Computed values

| crystal | symmetry | case | method | d<sub>min</sub>(F–Nb), q = +1 [angstrom] | F off-site displacement, q = +1 [angstrom] | d<sub>min</sub>(F–Nb), q = 0 [angstrom] | F off-site displacement, q = 0 [angstrom] |
|---|---|---|---|---|---|---|---|
| α-niobium dioxide | I4<sub>1</sub>/a | substitutional F on the O site (F<sub>O</sub>), 16f site, 3-fold Nb coordination, ⟨d⟩ = 2.08 Å | DD-RSH-CAM | 2.12 | 0.03 | 2.14 | 0.08 |